Formula	Symmetry	Case	Theory	Remark	Result
BiSr$_2$I	P4/mmm	-	WC	-	shear modulus (Hill average) 16.14 GPa; Young's modulus (Hill average) 41.45 GPa; elastic constant C11 47.75 GPa; elastic constant C12 33.43 GPa; elastic constant C13 6.56 GPa; elastic constant C33 102.6 GPa
GaBSb$_2$	R3m	-	PET-OMat-S (machine-learned potential)	-	shear modulus (Hill average) 35.07 GPa; Young's modulus (Hill average) 88.47 GPa; elastic constant C11 106.3 GPa; elastic constant C12 30.94 GPa; elastic constant C13 37.64 GPa; elastic constant C33 135.6 GPa
Al$_2$Ba$_3$O$_6$	I4/mmm	-	MACE-MPA-0 (machine-learned potential)	-	shear modulus (Hill average) 49.41 GPa; Young's modulus (Hill average) 127.0 GPa; elastic constant C11 143.7 GPa; elastic constant C12 107.1 GPa; elastic constant C13 54.78 GPa; elastic constant C33 170.1 GPa
BiAlSe	Pnma	-	PET-OMat-S (machine-learned potential)	-	shear modulus (Hill average) 13.80 GPa; Young's modulus (Hill average) 32.96 GPa; Poisson's ratio (Hill average) 0.194; longitudinal speed of sound in a polycrystal 2.500 km/s; transverse speed of sound in a polycrystal 1.540 km/s; elastic Debye temperature 162.9 K
CoAuCuIn3	P-3m1	-	MACE-MPA-0 (machine-learned potential)	-	shear modulus (Hill average) 20.91 GPa; Young's modulus (Hill average) 57.34 GPa; elastic constant C11 91.59 GPa; elastic constant C12 67.55 GPa; elastic constant C13 55.38 GPa; elastic constant C33 132.6 GPa
Sc$_4$P$_3$Bi	Pm$\bar{3}$m	with the lattice vectors of Y$_4$P$_3$Bi	MACE-MPA-0 (machine-learned potential)	-	shear modulus (Hill average) 27.41 GPa; Young's modulus (Hill average) 64.13 GPa; elastic constant C11 54.73 GPa; elastic constant C12 21.18 GPa; elastic constant C44 38.09 GPa; Poisson's ratio (Hill average) 0.170
Pd$_3$Ni$_2$Rh$_4$	Immm	-	MACE-MPA-0 (machine-learned potential)	-	shear modulus (Hill average) 84.57 GPa; Young's modulus (Hill average) 221.9 GPa; Poisson's ratio (Hill average) 0.312; longitudinal speed of sound in a polycrystal 5.258 km/s; transverse speed of sound in a polycrystal 2.747 km/s; elastic Debye temperature 379.9 K
Ni$_2$PdMoGe$_2$	P4mm	-	MACE-MPA-0 (machine-learned potential)	-	shear modulus (Hill average) 39.79 GPa; Young's modulus (Hill average) 110.5 GPa; elastic constant C11 196.7 GPa; elastic constant C12 186.3 GPa; elastic constant C13 125.7 GPa; elastic constant C33 228.6 GPa
InB2NAsP	Pm	-	SevenNet-0 (machine-learned potential)	-	shear modulus (Hill average) 34.46 GPa; Young's modulus (Hill average) 93.00 GPa; Poisson's ratio (Hill average) 0.349; longitudinal speed of sound in a polycrystal 5.448 km/s; transverse speed of sound in a polycrystal 2.621 km/s; elastic Debye temperature 362.8 K
Cu$_2$Ge$_2$SSe$_3$	Cmmm	-	PET-OMat-S (machine-learned potential)	-	shear modulus (Hill average) 33.79 GPa; Young's modulus (Hill average) 87.99 GPa; Poisson's ratio (Hill average) 0.302; longitudinal speed of sound in a polycrystal 4.461 km/s; transverse speed of sound in a polycrystal 2.376 km/s; elastic Debye temperature 297.4 K
NiCuZr$_4$	I422	-	EAM (force field)	-	shear modulus (Hill average) 31.86 GPa; Young's modulus (Hill average) 87.74 GPa; elastic constant C11 139.0 GPa; elastic constant C12 121.9 GPa; elastic constant C13 97.02 GPa; elastic constant C33 159.3 GPa
ordered CdS$_{0.25}$Se$_{0.75}$	Pmm2	-	MACE-MPA-0 (machine-learned potential)	-	shear modulus (Hill average) 12.99 GPa; Young's modulus (Hill average) 35.28 GPa; Poisson's ratio (Hill average) 0.358; longitudinal speed of sound in a polycrystal 3.389 km/s; transverse speed of sound in a polycrystal 1.595 km/s; elastic Debye temperature 173.6 K
ordered Cs$_{0.75}$Rb$_{0.25}$F	Im$\bar{3}$m	-	PBEsol	-	shear modulus (Hill average) 11.87 GPa; Young's modulus (Hill average) 31.72 GPa; elastic constant C11 82.57 GPa; elastic constant C12 7.04 GPa; elastic constant C44 4.01 GPa
WZrSrO$_6$	P312	-	PET-OMat-S (machine-learned potential)	-	shear modulus (Hill average) 40.44 GPa; Young's modulus (Hill average) 105.5 GPa; elastic constant C11 214.5 GPa; elastic constant C12 110.8 GPa; elastic constant C13 47.76 GPa; elastic constant C33 86.51 GPa
IrInF$_6$	R$\bar{3}$	-	PET-MAD-S 1.6 (machine-learned potential)	-	shear modulus (Hill average) 24.65 GPa; Young's modulus (Hill average) 62.54 GPa; elastic constant C11 66.82 GPa; elastic constant C12 18.12 GPa; elastic constant C13 42.59 GPa; elastic constant C33 88.80 GPa
Ni$_4$CoFe$_5$	Cmmm	-	SevenNet-l3i5 (machine-learned potential)	-	shear modulus (Hill average) 70.17 GPa; Young's modulus (Hill average) 189.1 GPa; Poisson's ratio (Hill average) 0.347; longitudinal speed of sound in a polycrystal 5.963 km/s; transverse speed of sound in a polycrystal 2.883 km/s; elastic Debye temperature 430.3 K
Pt$_4$TaLa$_2$Si$_3$	P$\bar{4}$m2	with the lattice vectors of Ca$_2$TaPt$_4$Si$_3$	PET-OMat-S (machine-learned potential)	-	shear modulus (Hill average) 52.44 GPa; Young's modulus (Hill average) 142.8 GPa; elastic constant C11 233.2 GPa; elastic constant C12 116.1 GPa; elastic constant C13 157.9 GPa; elastic constant C33 229.7 GPa
Ta2Si6C7Ge	R3m	-	PET-OMAD-S (machine-learned potential)	-	shear modulus (Hill average) 81.17 GPa; Young's modulus (Hill average) 211.5 GPa; elastic constant C11 311.2 GPa; elastic constant C12 95.06 GPa; elastic constant C13 120.2 GPa; elastic constant C33 320.2 GPa
BaCu2Si	Pmmn	-	MACE-MPA-0 (machine-learned potential)	-	shear modulus (Hill average) 25.10 GPa; Young's modulus (Hill average) 64.74 GPa; Poisson's ratio (Hill average) 0.290; longitudinal speed of sound in a polycrystal 3.918 km/s; transverse speed of sound in a polycrystal 2.132 km/s; elastic Debye temperature 252.7 K
Na2Cd2GeSn	P-6m2	-	SevenNet-l3i5 (machine-learned potential)	-	shear modulus (Hill average) 13.66 GPa; Young's modulus (Hill average) 35.96 GPa; elastic constant C11 70.29 GPa; elastic constant C12 37.23 GPa; elastic constant C13 18.52 GPa; elastic constant C33 34.19 GPa
Ge$_8$H$_{26}$Al$_2$N$_4$	P$\bar{1}$	-	rVV10	-	shear modulus (Hill average) 5.44 GPa; Young's modulus (Hill average) 13.66 GPa; Poisson's ratio (Hill average) 0.256
Nb5CuAl4	P4/mmm	-	SevenNet-l3i5 (machine-learned potential)	-	shear modulus (Hill average) 34.40 GPa; Young's modulus (Hill average) 96.05 GPa; elastic constant C11 175.4 GPa; elastic constant C12 144.3 GPa; elastic constant C13 135.6 GPa; elastic constant C33 205.6 GPa
BaSrSn2Se4	P2/m	-	PBEsol	-	shear modulus (Hill average) 25.24 GPa; Young's modulus (Hill average) 64.45 GPa; Poisson's ratio (Hill average) 0.277; longitudinal speed of sound in a polycrystal 3.881 km/s; transverse speed of sound in a polycrystal 2.156 km/s
Al$_4$B$_2$As$_5$Sb	P3m1	-	SevenNet-0 (machine-learned potential)	-	shear modulus (Hill average) 28.06 GPa; Young's modulus (Hill average) 74.13 GPa; elastic constant C11 99.64 GPa; elastic constant C12 44.38 GPa; elastic constant C13 47.16 GPa; elastic constant C33 157.3 GPa
SnMg$_2$S$_4$	Cmc2$_1$	-	MACE-MPA-0 (machine-learned potential)	-	shear modulus (Hill average) 25.54 GPa; Young's modulus (Hill average) 64.79 GPa; Poisson's ratio (Hill average) 0.269; longitudinal speed of sound in a polycrystal 4.893 km/s; transverse speed of sound in a polycrystal 2.752 km/s; elastic Debye temperature 331.5 K
Ni$_8$Ir	I4/mmm	-	SevenNet-l3i5 (machine-learned potential)	-	shear modulus (Hill average) 87.42 GPa; Young's modulus (Hill average) 233.7 GPa; elastic constant C11 390.8 GPa; elastic constant C12 125.3 GPa; elastic constant C13 201.0 GPa; elastic constant C33 308.9 GPa
Zn6Se4TeS	C222	-	Stillinger-Weber (force field)	-	shear modulus (Hill average) 31.08 GPa; Young's modulus (Hill average) 81.38 GPa; Poisson's ratio (Hill average) 0.309; longitudinal speed of sound in a polycrystal 4.670 km/s; transverse speed of sound in a polycrystal 2.455 km/s; elastic Debye temperature 286.2 K
CdInCsCl$_6$	P312	with the lattice vectors of CsGaCdCl$_6$	PET-OMAD-S (machine-learned potential)	-	shear modulus (Hill average) 6.14 GPa; Young's modulus (Hill average) 16.86 GPa; elastic constant C11 34.81 GPa; elastic constant C12 20.47 GPa; elastic constant C13 18.04 GPa; elastic constant C33 23.70 GPa
W$_5$Ti$_4$Al	P4/mmm	-	HSE06	doubtful	shear modulus (Hill average) 54.82 GPa; Young's modulus (Hill average) 150.2 GPa; elastic constant C11 239.6 GPa; elastic constant C13 179.2 GPa; elastic constant C33 320.1 GPa; Poisson's ratio (Hill average) 0.370
Sn$_4$C$_5$	C2/m	-	SevenNet-l3i5 (machine-learned potential)	-	shear modulus (Hill average) 40.50 GPa; Young's modulus (Hill average) 109.2 GPa; Poisson's ratio (Hill average) 0.348; longitudinal speed of sound in a polycrystal 5.121 km/s; transverse speed of sound in a polycrystal 2.472 km/s; elastic Debye temperature 336.2 K
LuGa3	I4/mmm	-	PET-OMat-S (machine-learned potential)	-	shear modulus (Hill average) 27.33 GPa; Young's modulus (Hill average) 72.10 GPa; elastic constant C11 102.9 GPa; elastic constant C12 46.21 GPa; elastic constant C13 45.16 GPa; elastic constant C33 120.2 GPa
C$_{26}$H$_{16}$Se$_2$	P2/c	-	rVV10	-	shear modulus (Hill average) 3.46 GPa; Young's modulus (Hill average) 9.55 GPa; Poisson's ratio (Hill average) 0.379